According to HSE06 hybrid DFT, MoAu₅ (#189) (+1% biaxial strain in the (0001) plane) has a calculated bandgap of 0.00 eV.
According to DFT-LDA, trigonal tellurium (#154) has a calculated bandgap of 0.00 eV. Measurements on it find a band gap of 0.33 eV (0 K).
According to HISS, 1T-niobium(IV) sulfide has a calculated bandgap of 0.00 eV. In experiments on NbS2 (phase not stated), the band gap is 0 eV (a metal, no gap).
According to HSE06 hybrid DFT, HfTiMoPd (#99) (+1.2% biaxial strain in the (001) plane) has a calculated bandgap of 0.00 eV.
According to r²SCAN+rVV10, orthorhombic Sb2Se3 (Pnma) has a calculated bandgap of 1.06 eV. Experimentally, it has a band gap of 1.18 eV (298 K).
According to HSEsol, L12 Pt₃Al has a calculated bandgap of 0.00 eV.
At the r²SCAN+SOC level, AgAl₄ (#166) (-1.2% uniaxial strain along [1-100]) shows a calculated bandgap of 0.00 eV.
According to HSE06 hybrid DFT, rubidium trifluorocadmate (RbCdF₃) (#123) (on the lattice of RbCoF3) has a calculated bandgap of 5.34 eV.
At the DFT (PBEsol) level, V3WCN2 (Imm2) (on the lattice of Nb3WCN2) shows a calculated bandgap of 0.00 eV.
According to SCAN, Cd2InBiO6 (R3) has a calculated bandgap of 0.47 eV.
At the r2SCAN meta-GGA level, ZnMn2CrO6 (R3) (-0.75% biaxial strain in the (0001) plane) (remark: doubtful: the cell's symmetry or starting geometry may have kept it from a lower structure) shows a calculated bandgap of 0.00 eV.
According to LC-ωPBE, Ba₄Ta₂O₉ (#176) (+2.4% uniaxial strain along [1-100]) has a calculated bandgap of 10.96 eV.
According to DFT (PBEsol), CaEuMg4Cu4 (P-1) has a calculated bandgap of 0.00 eV.
At the r2SCAN meta-GGA level, Mo₄Au₃O₁₂ (#204) (+1% biaxial strain in the (001) plane) shows a calculated bandgap of 0.00 eV.
At the HSE06 hybrid DFT level, SrMgPt2Si2 (P-3m1) shows a calculated bandgap of 0.00 eV.
At the r²SCANh level, Hf₂SnS₅Se (#156) shows a calculated bandgap of 1.38 eV.
According to B3PW91, Ge₂H₂Cl₄ (#14) has a calculated bandgap of 5.70 eV.
According to DFT-LDA, Pd₃Au (#65) has a calculated bandgap of 0.00 eV.
According to HSE06 hybrid DFT, Hf₂Co₂Cu (#127) (remark: doubtful: it relaxed to a cell whose proportions differ from the given one's by over 8%) has a calculated bandgap of 0.00 eV.
At the DD-r²SCANH level, Ag₂Al₂STe₃ (#1) (P1 order with 50% unlike pairs) shows a calculated bandgap of 2.37 eV.
At the DFT (PBEsol) level, V₂InGe (#123) shows a calculated bandgap of 0.00 eV.
At the r2SCAN meta-GGA level, Mg2Cd3S3Te2 (R3m) shows a calculated bandgap of 0.64 eV.
At the DFT (PBEsol) level, NpPd₂Si₂ (#139) (+3.6% biaxial strain in the (110) plane) (remark: not the ground state) shows a calculated bandgap of 0.00 eV.
At the LDA (VWN) level, β-MnO2 (P42/mnm) shows a calculated bandgap of 0.00 eV. In experiments on MnO2 (P42/mnm), the band gap is 0.26 eV (β).
At the optB88-vdW level, magnesium orthogermanate (Mg₂GeO₄) (#122) shows a calculated bandgap of 3.34 eV. Experiment gives Mg2GeO4 (spinel, Fd-3m) an optical gap of 5.1 eV (film, spectroscopic ellipsometry).
According to HSE06 hybrid DFT, B₄N₃P (#38) has a calculated bandgap of 1.45 eV.
At the HSE06 hybrid DFT level, Y3AlTe6 (R-3) shows a calculated bandgap of 1.04 eV.
At the DFT (PBEsol) level, GaB₂Sb₃ (#44) shows a calculated bandgap of 0.00 eV.
At the HSE06 hybrid DFT level, HgTl₂PbBr₄ (#12) shows a calculated bandgap of 2.42 eV.
According to TPSSh, Al7P4Sb3 (R3) (-3% biaxial strain in the (11-20) plane) has a calculated bandgap of 1.39 eV.
At the HSE06 hybrid DFT level, TaCo₂Ni (#119) (+3% shear strain between [100] and [001]) shows a calculated bandgap of 0.00 eV.
According to r2SCAN meta-GGA, sodium yttrium oxide (NaYO₂) (#166) (remark: doubtful: two programs disagree under PBEsol) has a calculated bandgap of 5.15 eV.